Computed values

formula	space group	functional	mean atomic volume [Å³/atom]
MnCu3Te4	P-43m	MACE-MPA-0 (machine-learned potential)	26.6